Calculated properties

Formula, Functional, Remark, Result
"isolated Co atom on defective free-standing ML 1T-HfS₂ (one V_S, upper S sublayer)", RPBE on r2SCAN+rVV10 geometries, not checked against measurements, "activation energy for passing through the sheet from above, starting from the landing site 1.30 eV; penetration barrier from below, relative to the landing site 2.20 eV"
single Ta atom on freestanding 1T-HfS₂ monolayer with two S vacancies at nearest sites on opposite faces, rev-vdW-DF2 on r2SCAN+rVV10 geometries, not checked against measurements, "Eb for penetration through the sheet, from the landing site 1.55 eV"
one Ir atom on free-standing graphene with a Stone-Wales defect, r2SCAN+rVV10, "not checked against measurements; the atom heals the defect; the highest hop lies on one face, not in the crossing", "Eb for penetration through the sheet, from the landing site 2.17 eV"
"Ag adatom on porous free-standing graphene lacking one six-atom ring, with 6 in-plane O atoms taking the place of the rim atoms", RPBE on r2SCAN+rVV10 geometries, not checked against measurements, "Eb for penetration through the sheet, from the landing site 0.36 eV"
one Li atom on free-standing monolayer h-BN with a divacancy, r2SCAN+rVV10, not checked against measurements; leaving the opening costs more, "Eb for penetration through the sheet, from the landing site 0.49 eV"
Zr adatom on suspended graphene with a 5-7 tilt grain boundary (misorientation angle 21.8°), rev-vdW-DF2 on r2SCAN+rVV10 geometries, not checked against measurements, "Eb for penetration through the sheet, from the landing site 4.98 eV"
free-standing monolayer 1H-MoS₂ with three empty S columns encircling one ring and one adsorbed Fe atom, rev-vdW-DF2 on r2SCAN+rVV10 geometries, not checked against measurements; assumes that the spin changes freely; leaving the opening costs more, "Eb for penetration through the sheet, from the landing site 0.90 eV"
single Sb atom on freestanding graphene with a divacancy reconstructed into three pentagons and three heptagons, r2SCAN+rVV10, not checked against measurements; assumes that the spin changes freely, "Eb for penetration through the sheet, from the landing site 6.00 eV"
one ruthenium atom on free-standing monolayer 1H-MoTe₂ with one molybdenum vacancy, r2SCAN+rVV10, "not checked against measurements; the atom falls into the opening, which then holds it; a hop in from further out wasn't calculated; leaving the opening costs more", "Eb for penetration through the sheet, from the landing site 0.00 eV"
Sr adatom on suspended graphene with a 5-7 tilt grain boundary (misorientation angle 21.8°), RPBE on r2SCAN+rVV10 geometries, not checked against measurements, "Eb for penetration through the sheet, from the landing site 10.75 eV"
"Li/1H-MoTe₂ free-standing monolayer with one Te2 double vacancy, both Te atoms of a column removed (one Li atom)", r2SCAN+rVV10, not checked against measurements, "Eb for penetration through the sheet, from the landing site 1.56 eV"
one Sc atom on free-standing pristine monolayer 1H-NbS2, RPBE on rev-vdW-DF2 geometries, not checked against measurements, "Eb for penetration through the sheet, from the landing site 3.60 eV"
one Mo atom on free-standing graphene with a Stone-Wales defect, r2SCAN+rVV10, not checked against measurements; assumes that the spin changes freely, "Eb for penetration through the sheet, from the landing site 2.98 eV"
"one Ag atom on suspended single-layer 1H-WS₂ with a vacancy cluster of one W plus three nearest-neighbour S atoms, cut from the top face", HSE06+rVV10 on r2SCAN+rVV10 geometries, not checked against measurements; leaving the opening costs more, "activation energy for passing through the sheet from above, starting from the landing site 0.49 eV; penetration barrier from below, relative to the landing site 0.43 eV"
single Cu atom on freestanding monolayer 1H-WS₂ with one W and its six coordinating S atoms removed, r2SCAN+rVV10, "not checked against measurements; the empty opening is metastable; the atom falls into the opening, which then holds it; leaving the opening costs more", "Eb for penetration through the sheet, from the landing site 0.00 eV"
"lone rhodium (Rh) atom on free-standing pristine monolayer h-BN, lattice stretched 2% in both in-plane directions", RPBE on r2SCAN+rVV10 geometries, not checked against measurements, "Eb for penetration through the sheet, from the landing site 5.63 eV"
one Cd atom on free-standing graphene with a six-atom hole (one ring) whose 6 rim atoms are replaced by O, HSE06+rVV10 on r2SCAN+rVV10 geometries, not checked against measurements, "Eb for penetration through the sheet, from the landing site 0.70 eV"
"one Ag atom on free-standing monolayer 1H-MoS2 with one S vacancy in the upper face, at 2% biaxial tension", r2SCAN+rVV10, not checked against measurements, "activation energy for passing through the sheet from above, starting from the landing site 4.99 eV; penetration barrier from below, relative to the landing site 3.57 eV"
one Co atom on free-standing monolayer 1H-MoSe2 with one Se vacancy in the upper face, HSE06+rVV10 on r2SCAN+rVV10 geometries, not checked against measurements, "activation energy for passing through the sheet from above, starting from the landing site 3.50 eV; penetration barrier from below, relative to the landing site 1.98 eV"
one Ti adatom on free-standing monolayer 1H-MoS₂ with a 21.8° pentagon/heptagon tilt grain boundary (S-S bonded), r2SCAN+rVV10, "not checked against measurements; the atom falls into the opening, which then holds it; a hop in from further out wasn't calculated; leaving the opening costs more", "Eb for penetration through the sheet, from the landing site 0.00 eV"
"Re on free-standing 1L h-BN with an H-passivated single-ring hexavacancy, one H on each of its 6 edge atoms", rev-vdW-DF2 on r2SCAN+rVV10 geometries, not checked against measurements; the path didn't fully converge; a trap on the path costs more to leave; this method shows no barrier at that structure, "Eb for penetration through the sheet, from the landing site -0.06 eV"
"single Au atom on free-standing ML 1H-WS₂ with an in-plane S divacancy, both vacancies in the top face at adjacent sites", r2SCAN+rVV10, not checked against measurements, "activation energy for passing through the sheet from above, starting from the landing site 5.71 eV; penetration barrier from below, relative to the landing site 3.57 eV"
single Ca atom on freestanding graphene with a divacancy reconstructed into three pentagons and three heptagons, RPBE on r2SCAN+rVV10 geometries, not checked against measurements, "Eb for penetration through the sheet, from the landing site 8.16 eV"
"one Au atom on a free-standing h-BN sheet, one layer thick, with a 21.8° grain boundary built from 5-7 dislocation cores with N-N bonds", HSE06+rVV10 on r2SCAN+rVV10 geometries, not checked against measurements, "activation energy for passing through the sheet from above, starting from the landing site 4.21 eV; penetration barrier from below, relative to the landing site 4.21 eV"
single Sb atom on freestanding 1T-PtSe₂ monolayer with two Se vacancies at nearest sites on opposite faces, r2SCAN+rVV10, not checked against measurements; leaving the opening costs more, "Eb for penetration through the sheet, from the landing site 1.77 eV"
one Au atom on free-standing monolayer 1H-NbS2 with one S vacancy in the upper face, rev-vdW-DF2, not checked against measurements, "activation energy for passing through the sheet from above, starting from the landing site 3.22 eV; penetration barrier from below, relative to the landing site 3.22 eV"
single Sb atom on freestanding 1T-HfSe₂ monolayer with two Se vacancies at nearest sites on opposite faces, HSE06+rVV10 on r2SCAN+rVV10 geometries, not checked against measurements; may not be converged; the empty opening is metastable; leaving the opening costs more, "Eb for penetration through the sheet, from the landing site 1.77 eV"
isolated Cd atom on suspended single-layer h-BN with a V_B defect whose 3 nearest-neighbour atoms are replaced by O, rev-vdW-DF2 on r2SCAN+rVV10 geometries, not checked against measurements, "Eb for penetration through the sheet, from the landing site 4.74 eV"
one Li atom on free-standing graphene with a 21.8° tilt boundary of pentagons and heptagons, r2SCAN+rVV10, not checked against measurements, "Eb for penetration through the sheet, from the landing site 3.41 eV"
single Ca atom on freestanding GaSe monolayer with one Se vacancy in the top Se layer, r2SCAN+rVV10, "not checked against measurements; from below, a trap on the path costs more to leave", "activation energy for passing through the sheet from above, starting from the landing site 1.33 eV; penetration barrier from below, relative to the landing site 0.98 eV"
one Cu atom on free-standing monolayer 1T-PtSe2 with one Se vacancy in the upper face, RPBE on r2SCAN+rVV10 geometries, "not checked against measurements; the highest hop lies on one face, not in the crossing", "activation energy for passing through the sheet from above, starting from the landing site 1.31 eV; penetration barrier from below, relative to the landing site 0.72 eV"
"one Co atom on free-standing pristine monolayer h-BN, at 4% biaxial tension", HSE06+rVV10 on r2SCAN+rVV10 geometries, not checked against measurements; assumes that the spin changes freely, "Eb for penetration through the sheet, from the landing site 4.19 eV"